Simulation summary

r²SCAN predicts that GaN (P63mc) with Se on 2.08% of the N sites (9.2×10²⁰ cm⁻³) (periodic array of neutral dopants, at the undoped r2SCAN lattice, site symmetry 3m) (remark: not checked against measurements) has a mean Se nearest-neighbour bond length of 2.322 angstrom, a minimum nearest-neighbor bond length d_min of Se of 2.318 angstrom, a maximum nearest-neighbor (NN) distance d_max of Se of 2.335 angstrom, a displacement of the Se atom from its ideal lattice site of 0.03 angstrom and an average bond length of the replaced host atom before doping of 1.948 angstrom.
r²SCAN predicts that P63mc GaN containing 2.7×10²¹ cm⁻³ of Se_N substitutional defects (6.25% of N sites) (periodic array of neutral dopants, at the undoped r2SCAN lattice, site symmetry 3m) (remark: not checked against measurements) has a mean Se nearest-neighbour bond length of 2.306 angstrom, a minimum nearest-neighbor bond length d_min of Se of 2.301 angstrom, a maximum nearest-neighbor (NN) distance d_max of Se of 2.320 angstrom, a displacement of the Se atom from its ideal lattice site of 0.01 angstrom and an average bond length of the replaced host atom before doping of 1.948 angstrom.